HSE06 gives the (10-10) hexagonal Ti6MnP2 surface (P-62m, #189) (film 5.9 angstroms in thickness) a density of states within about 0.2 eV of the Fermi level of 0.397 states/eV per atom, a spin polarisation near the Fermi level of -12.35 % and a largest spin moment on one atom of 1.908 μB.
WC gives tetragonal Ta5W4Cu (P4/mmm, #123) a density of states within about 0.2 eV of the Fermi level of 0.817 states/eV per atom.